{"compound": "freestanding (111)-oriented cubic fluorite CeO2 (Fm-3m) film 5 cation layers thick", "system": "H2O adsorbed on both faces, 5 per 51 Å² on each", "method": "r2SCAN+rVV10", "remark": "not checked against measurements", "avg. cation Bader charge, cation layer no. 1 from surface, avg. of both faces [e]": 2.40, "avg. cation Bader charge, cation layer no. 2 from surface, avg. of both faces [e]": 2.39, "avg. cation Bader charge, cation layer no. 3 from surface, avg. of both faces [e]": 2.39}
{"compound": "the gas-phase dissociative ionization e⁻ + TeOBr2 → TeOBr + Br⁺ + 2 e⁻", "method": "PBE0-D3(BJ)//ωB97X-D3(BJ)", "remark": "not checked against measurements", "minimum energy thermochemically required for the reaction at 0 K [eV]": 13.85}
{"compound": "K–Sc pair (neutral atoms, isolated)", "system": "energy: CM frame, scattering: classical, potential: repulsive part, state: lowest found", "method": "scalar-relativistic r2SCAN", "remark": "not checked against measurements", "transport cross section at 100 eV [Å²]": 3.59, "transport cross section at 300 eV [Å²]": 2.00, "transport cross section at 1000 eV [Å²]": 0.955, "transport cross section at 3000 eV [Å²]": 0.425}
{"compound": "an adlayer of CO on Mo/N-terminated β-Mo2N(001)", "system": "1.08 nm² cell", "method": "RPBE//rev-vdW-DF2", "remark": "not checked against measurements", "integral adsorption energy per adsorbate at 0.9 nm⁻² (negative if bound) [eV]": -1.38, "integral adsorption energy per adsorbate at 3.7 nm⁻² (negative if bound) [eV]": -1.19, "integral adsorption energy per adsorbate at 5.6 nm⁻² (negative if bound) [eV]": -0.93, "integral adsorption energy per adsorbate at 9.3 nm⁻² (negative if bound) [eV]": -1.09, "integral adsorption energy per adsorbate at 11.1 nm⁻² (negative if bound) [eV]": -0.97, "integral adsorption energy per adsorbate at 12.0 nm⁻² (negative if bound) [eV]": -0.79}
{"compound": "fragmentation of gaseous W(CF3)Cl5 into WCl5 and CF3⁻ upon electron capture", "method": "ωB97M-V//ωB97X-D3(BJ)", "remark": "not checked against measurements; far from the other functionals", "minimum energy thermochemically required for the reaction at 0 K [eV]": -1.02}
{"compound": "H-ended Si(110), one H bonded to each top-layer Si atom", "system": "reaction Si-H* + HfCl4 → Si-HfCl3* + HCl (ligand exchange on a hydrogen-ended surface), cell cross-section 1.25 nm² parallel to the surface", "method": "transition-state theory on HSE06-D3(BJ)//r2SCAN+rVV10", "remark": "not checked against measurements", "common logarithm of the barrier-crossing frequency per free site, in s⁻¹, from the gas at 1 Torr and 100 °C": -18.6, "common logarithm of the barrier-crossing frequency per free site, in s⁻¹, from the gas at 1 Torr and 200 °C": -14.3, "common logarithm of the barrier-crossing frequency per free site, in s⁻¹, from the gas at 1 Torr and 300 °C": -11.4, "common logarithm of the barrier-crossing frequency per free site, in s⁻¹, from the gas at 1 Torr and 400 °C": -9.4, "log10 of the rate constant in s⁻¹ from the adsorbed state at 100 °C": -13.5, "log10 of the rate constant in s⁻¹ from the adsorbed state at 200 °C": -7.9}
{"compound": "lone Cu adatom on an Ta-doped Cu(100) surface (1/4 of top-layer sites substituted)", "method": "transition-state theory on RPBE with r2SCAN+rVV10's prefactor", "remark": "not checked against measurements; the adatom is partly embedded, or the surface buckles under it; the added element's arrangement is assumed; the prefactor is assumed, and may be tenfold off", "rate constant kex(25 °C) per path for exchange with a surface atom [s⁻¹]": 6.2e+08, "rate constant kex(100 °C) per path for exchange with a surface atom [s⁻¹]": 3.6e+09, "rate constant kex(250 °C) per path for exchange with a surface atom [s⁻¹]": 2.8e+10, "rate constant kex(400 °C) per path for exchange with a surface atom [s⁻¹]": 8.5e+10}
{"compound": "P–Cl pair (neutral atoms, isolated)", "system": "lowest-lying state found, measured from the free-atom dissociation limit", "method": "scalar-relativistic PBE0", "remark": "not checked against measurements", "interaction energy ΔE_int at 1 Å [eV]": 72.49, "interaction energy ΔE_int at 1.1 Å [eV]": 45.43, "interaction energy ΔE_int at 1.2 Å [eV]": 27.11, "interaction energy ΔE_int at 1.3 Å [eV]": 15.14, "interaction energy ΔE_int at 1.4 Å [eV]": 7.504, "interaction energy ΔE_int at 1.5 Å [eV]": 2.716}
{"compound": "bare Mo(110) slab", "system": "reaction [O]* + Mo(CO)6 → [O]Mo(CO)5* + CO at a full inhibitor layer of pivalic acid (bound by tBuCOOH → C5H9O* + O* + ½ H2; 2.6 per nm²), at a gas pressure of 10 Pa, in a 1.54 nm² simulation cell", "method": "transition-state theory on optB88-vdW//r2SCAN+rVV10", "remark": "not checked against measurements; no saddle was found; the products lie above the transition state; with estimated vibrations", "lg(rf / s⁻¹) per site, reverse reaction excluded, T = 250 °C": -10.4}
{"compound": "OH-terminated α-cristobalite SiO2(101) bearing 4.9 single Si–OH groups per square nanometer", "system": "N atom (in C4H14HfN3; bonded to 2 H and Hf; accepting an H bond from O) of the adsorbed product of the step O-Hf(C5H5)(NMe2)2* + NH3 → O-Hf(NH2)(NMe2)2* + CpH (earlier: HfCp(NMe2)3 binds at O-H and loses NMe2 as HNMe2), 0.61 nm⁻² coverage", "method": "r2SCAN ΔSCF on r2SCAN+rVV10 geometries", "remark": "its lab check passed, but had no case like this; the product may have lower forms", "binding energy Eb of the nitrogen 1s level with respect to the vacuum level of the surface without adsorbates (calibrated to one measured line) [eV]": 403.42}
{"compound": "baddeleyite (zirconia)", "system": "C atom occupying an O lattice site, charge +2, spin 1, on the O site with 3 Zr at a mean 2.09 Å, about C1 symmetry, nucleus: O with 4 Zr at 2.13 to 2.32 Å, 2.58 Å from the atom with the most spin", "method": "HSE06", "remark": "this charge is never the stable one; the ground state is unsure", "¹⁷O Fermi contact term [MHz]": -11.2, "anisotropic ¹⁷O hyperfine coupling constant b (A∥ = a + 2b) [MHz]": -2.87, "¹⁷O nuclear quadrupole coupling e²Qq/h [MHz]": -0.99, "electric field gradient asymmetry parameter": 0.53, "spin density integrated over the atom's Voronoi cell [electrons]": 0.040, "s-orbital spin population in the atom's PAW sphere [electrons]": 0.003}
{"compound": "Rh (fcc) sigma-7 (321)[-111] symmetric tilt grain boundary with Cl solute", "system": "solute at the most compressed Rh site of the GB, 1 atom per 0.81 nm²", "method": "r2SCAN", "remark": "this method missed its lab check", "solute binding energy relative to a substitutional site in bulk Rh, negative if bound [eV]": -0.04}